Computed values

| crystal | system | theory | remark | result |
|---|---|---|---|---|
| non-crystalline InGaZnO<sub>4</sub> formed by cooling at 270 kelvin per picosecond | O atom (neighbours Zn at 2.00 Å (which has 4 O), Zn at 2.00 Å (4 O), In at 2.11 Å (4 O), In at 2.16 Å (5 O); 2.52 Å from the defect) at an O vacancy holding one H (charge +1; as H on metal; the missing O was bonded to 1 In, 1 Ga and 1 Zn; nearest metals Ga at 2.0 Å, In at 2.1 Å, Zn at 2.7 Å, In at 3.1 Å and Ga at 3.4 Å) | HSE06 ΔSCF on r2SCAN geometries | not checked against measurements; a learned potential made the glass; without the cell's charged background, about 0.2 eV higher per unit of positive charge | O 1s chemical shift in binding energy, referenced to the average of all O sites in the defect-free film 0.52 eV |
| monolayer h-BN | etch step ClF3(g) → ClF2 (near the surface, with no covalent bond to it) + F (on 1 B), where the ClF2 is held as an anion (ClF3 breaking its Cl-F bond), 1.35 nm² cell | HSE06-D3(BJ)//r2SCAN+rVV10 | - | calculated thin-slab bandgap (before the etch step, surface states included) 6.08 eV; HOMO level of the slab before the etch step (E<sub>vac</sub> = 0) -7.01 eV; position of the slab's lowest empty level prior to reaction, with the vacuum level set to zero -0.93 eV; calculated gap between the highest occupied and lowest unoccupied levels of the thin slab at the TS, including surface states 0.97 eV |
| In-Ga-Zn oxide (amorphous, 1:3:2 metal atomic ratio) | Ga atom (neighbours O at 1.79, 1.82 and 1.84 Å; nearest metal Ga at 2.67 Å; 1.87 Å from the defect) at an O vacancy (charge +1; the missing O was bonded to 2 Ga and 1 Zn; nearest metals Ga at 1.9 Å, Ga at 1.9 Å, Zn at 2.8 Å, Ga at 3.2 Å and Ga at 3.3 Å) | HSE06 on r2SCAN geometries | not checked against measurements; a learned potential made the glass; this method's Ga and In couplings were 30 to 70% too small in two measured radicals; the isotropic part lacks core polarization; this form is never the stable one in HSE06 | A<sub>iso</sub>(⁶⁹Ga) 629 MHz; smallest-magnitude principal component of the ⁶⁹Ga HFC tensor 568 MHz; ⁶⁹Ga hyperfine coupling A<sub>yy</sub> (intermediate-magnitude principal value) 572 MHz; principal ⁶⁹Ga hyperfine coupling constant of largest magnitude 747 MHz |
| elementary step AlHF* + * → AlH* + F* on Rh(111) | - | harmonic transition-state theory on rev-vdW-DF2 | this method missed its lab check on barriers | 300 °C reverse rate constant per site at unit coverages, log10(k/s⁻¹) 11.7 |
| elementary step HI(ads) + O(ads) → OH(ads) + I(ads) on Mo(111) | - | harmonic transition-state theory on rev-vdW-DF2 | this method missed its lab check on barriers | log₁₀(k<sub>1</sub>/s⁻¹), forward step, per site with θ = 1 for each adsorbed reactant, T = 200 °C 9.3; log₁₀(k<sub>1</sub>/s⁻¹), forward step, per site with θ = 1 for each adsorbed reactant, T = 300 °C 10.0; log₁₀(k<sub>1</sub>/s⁻¹), forward step, per site with θ = 1 for each adsorbed reactant, T = 400 °C 10.4; 300 °C reverse rate constant per site at unit coverages, log10(k/s⁻¹) -4.8 |
| reaction Ir(EtCp)(cod)* → Ir(cod)* + (EtCp)* on Ir(111) | cod: 1,5-cyclooctadiene | RPBE//rev-vdW-DF2 | this method puts whole depositions too far uphill | reaction energy for separately adsorbed reactants and products -1.72 eV |
| the reaction CH3CH(CH2)CH3* → CH3CH(CH)CH3* + H* on Al/Ni-terminated NiAl(110) | - | optB88-vdW//rev-vdW-DF2 | the same calculation in rev-vdW-DF2 missed its lab check | energy barrier for the surface reaction from the adsorbed initial state 0.83 eV |
| gas-phase electron-impact dissociative ionization CaCl + e⁻ → Cl⁺ + Ca + 2e⁻ | - | CCSD(T)//ωB97X-D3(BJ) | not checked against measurements | thermochemical threshold E<sub>th</sub>(0 K) 16.99 eV |